Carbon on the nitrogen site (site 2 of 7) in monoclinic Al$_4$B$_4$N$_7$As (Pm) (dopant: C, 7.14%) was studied in r2SCAN+rVV10 (remark: doubtful: the k-mesh, or the interpolation on it, may be too coarse), where its average DOS within approximately ±0.4 eV of the Fermi level equals 0.035 states/eV per atom.
Within DFT (r2SCAN), Hf2TiS3Se3 (P3m1) (remark: doubtful: it includes the strain energy of another functional's geometry) is found to have a formation enthalpy of -1.6 eV atom⁻¹.